First-principles data

We ran DFT (PBEsol) on the (001) surface of HfTiSi₄ (P2/c) (6.3 Å thick film) and found that its mean NN distance is 2.445 Å, its extent of the slab's atomic coordinates along the surface normal is 5.846 Å and its shortest interatomic distance d_min is 2.370 Å. We ran DFT-LDA on the (11-20) surface of HfTiC2 (R-3m) (9.4 Å film) and found that its mean NN distance is 2.103 Å, its extent of the slab's atomic coordinates along the surface normal is 7.735 Å and its shortest interatomic distance d_min is 2.016 Å. We ran DFT (PBE) on the (010) surface of Ge₂N₂O (Cmc2₁) (11.7 Å thick film) and found that its mean NN distance is 1.791 Å, its extent of the slab's atomic coordinates along the surface normal is 10.34 Å and its shortest interatomic distance d_min is 1.733 Å. We ran DFT (PBEsol) on the (001) surface of beta-SnF₂ (12.3 Å thick film) and found that its mean NN distance is 2.075 Å, its extent of the slab's atomic coordinates along the surface normal is 11.94 Å and its shortest interatomic distance d_min is 2.070 Å. We ran r2SCAN+D3(BJ) on a two-dimensional crystal of WMoS₃Se (Cm) (thickness of 2 layers) and found that its mean NN distance is 2.419 Å, its thickness t measured between outermost atomic centres is 9.585 Å and its average layer-to-layer distance is 6.319 Å. When a two-dimensional crystal of SnSSe (C2/m) (thickness of 2 layers) is calculated with PBE+D3(BJ), the mean NN distance is 2.635 Å, the thickness t measured between outermost atomic centres is 9.242 Å and the average layer-to-layer distance is 5.971 Å. When the (0001) surface of hexagonal close-packed Pb (5.8 Å thick film) is calculated with DFT (PBE), the mean NN distance is 3.350 Å, the extent of the slab's atomic coordinates along the surface normal is 2.655 Å and the shortest interatomic distance d_min is 3.350 Å. We ran PBE+D3(BJ) on a two-dimensional crystal of WMoSe₄ (Pmmn) (1 monolayer) and found that its mean NN distance is 2.532 Å, its thickness t measured between outermost atomic centres is 3.361 Å, its lattice constant a is 3.283 Å and its b-axis length is 5.686 Å. We ran DFT (PBEsol) on a (11-20) slab of GaAlN₂ (ca. 8 Å thick, outermost aluminum exchanged for indium) and found that its mean NN distance is 1.900 Å, its thickness t measured between outermost atomic centres is 6.617 Å and its substituent–host NN distance in the slab is 2.094 Å. When the (11-20) surface of 2H-ScCuO₂ (6.4 Å thick film) is calculated with DFT (PBEsol), the mean NN distance is 1.855 Å, the extent of the slab's atomic coordinates along the surface normal is 4.745 Å and the shortest interatomic distance d_min is 1.804 Å. We ran DFT (PBEsol) on the (010) surface of TaNb (Cmmm) (13.9 Å thick film) and found that its mean NN distance is 2.783 Å, its extent of the slab's atomic coordinates along the surface normal is 11.44 Å and its shortest interatomic distance d_min is 2.757 Å. We ran DFT (PBE) on the (010) surface of Te₂As₂S (C2/m) (3.9 Å thick film) and found that its mean NN distance is 2.495 Å, its extent of the slab's atomic coordinates along the surface normal is 2.621 Å and its shortest interatomic distance d_min is 2.282 Å. When the (10-11) surface of Pt₃Pd₂ (R-3m) (4.8 Å thick film) is calculated with DFT (PBEsol), the mean NN distance is 2.571 Å, the extent of the slab's atomic coordinates along the surface normal is 3.972 Å and the shortest interatomic distance d_min is 2.531 Å. When the (100) surface of BiSbSe₃ (Pnma) (11.6 Å thick film) is calculated with DFT (PBEsol), the mean NN distance is 2.711 Å, the extent of the slab's atomic coordinates along the surface normal is 11.03 Å and the shortest interatomic distance d_min is 2.587 Å. When the (001) surface of HfTiO₄ (P2₁) (15.1 Å thick film) is calculated with DFT (PBEsol), the mean NN distance is 1.969 Å, the extent of the slab's atomic coordinates along the surface normal is 14.35 Å and the shortest interatomic distance d_min is 1.885 Å. We ran DFT (PBE) on the (010) surface of Hf₃CN₂ (Immm) (6.9 Å thick film) and found that its mean NN distance is 2.221 Å, its extent of the slab's atomic coordinates along the surface normal is 4.687 Å and its shortest interatomic distance d_min is 2.166 Å. We ran DFT (PBE) on the (100) surface of ferroelectric orthorhombic HfO₂ (5.3 Å thick film) and found that its mean NN distance is 2.000 Å, its extent of the slab's atomic coordinates along the surface normal is 4.547 Å and its shortest interatomic distance d_min is 1.984 Å. When the (10-10) surface of Cr₃NiSb₄ (P-3m1) (10.3 Å thick film) is calculated with DFT (PBEsol), the mean NN distance is 2.620 Å, the extent of the slab's atomic coordinates along the surface normal is 9.179 Å and the shortest interatomic distance d_min is 2.516 Å. We ran DFT (PBEsol) on the (110) surface of sphalerite (ZnS) (9.5 Å thick film) and found that its mean NN distance is 2.278 Å, its extent of the slab's atomic coordinates along the surface normal is 7.855 Å and its shortest interatomic distance d_min is 2.245 Å. We ran DFT (r2SCAN) on the (100) surface of TiGeSi (Fdd2) (6.1 Å thick film) and found that its mean NN distance is 2.507 Å, its extent of the slab's atomic coordinates along the surface normal is 5.212 Å and its shortest interatomic distance d_min is 2.471 Å. We ran DFT (PBEsol) on the (0001) surface of tistarite (Ti₂O₃) (6.9 Å thick film) and found that its mean NN distance is 1.910 Å, its extent of the slab's atomic coordinates along the surface normal is 5.534 Å and its shortest interatomic distance d_min is 1.818 Å. When a sheet of LaYGeI2 (R3m) (2 layers) is calculated with PBE+D3(BJ), the mean NN distance is 3.058 Å, the thickness t measured between outermost atomic centres is 17.91 Å and the average layer-to-layer distance is 10.60 Å. We ran DFT (PBEsol) on the (11-20) surface of Hg₂PBr (R3m) (4.3 Å thick film) and found that its mean NN distance is 2.480 Å, its extent of the slab's atomic coordinates along the surface normal is 3.083 Å and its shortest interatomic distance d_min is 2.418 Å. We ran DFT (PBEsol) on the (11-20) surface of TaNbN₂ (P-6m2) (4.4 Å thick film) and found that its mean NN distance is 2.024 Å, its extent of the slab's atomic coordinates along the surface normal is 2.901 Å and its shortest interatomic distance d_min is 1.984 Å. When the (11-20) surface of PtCoO2 (R-3m) (7.0 Å film) is calculated with DFT (PBEsol), the mean NN distance is 1.885 Å, the extent of the slab's atomic coordinates along the surface normal is 5.597 Å and the shortest interatomic distance d_min is 1.824 Å. When the (010) surface of ScTiN₂ (Pmmn) (6.6 Å thick film) is calculated with DFT (PBE), the mean NN distance is 2.120 Å, the extent of the slab's atomic coordinates along the surface normal is 4.458 Å and the shortest interatomic distance d_min is 2.003 Å. We ran DFT (PBE) on the (11-20) surface of Ga3Al2As5 (R3m) (6.1 Å film) and found that its mean NN distance is 2.477 Å, its extent of the slab's atomic coordinates along the surface normal is 4.565 Å and its shortest interatomic distance d_min is 2.456 Å. When a (11-20) slab of LiPt (ca. 8 Å thick, outermost lithium exchanged for silver) is calculated with DFT (PBE), the mean NN distance is 2.582 Å, the thickness t measured between outermost atomic centres is 7.583 Å and the substituent–host NN distance in the slab is 2.678 Å. When the (010) surface of Zn₅SSe₃Te (Imm2) (4.0 Å thick film) is calculated with DFT (PBEsol), the mean NN distance is 2.354 Å, the extent of the slab's atomic coordinates along the surface normal is 3.420 Å and the shortest interatomic distance d_min is 2.229 Å. When the (110) surface of TiTaGe₂Si₂ (F222) (4.2 Å thick film) is calculated with DFT (PBEsol), the mean NN distance is 2.509 Å, the extent of the slab's atomic coordinates along the surface normal is 3.124 Å and the shortest interatomic distance d_min is 2.492 Å. We ran DFT (PBE) on the (110) surface of orthorhombic tridymite (SiO₂) (C222₁) (13.2 Å thick film) and found that its mean NN distance is 1.593 Å, its extent of the slab's atomic coordinates along the surface normal is 12.11 Å and its shortest interatomic distance d_min is 1.539 Å. When the (11-20) surface of B₂CS (R3m) (8.7 Å thick film) is calculated with DFT (PBEsol), the mean NN distance is 1.641 Å, the extent of the slab's atomic coordinates along the surface normal is 7.745 Å and the shortest interatomic distance d_min is 1.460 Å.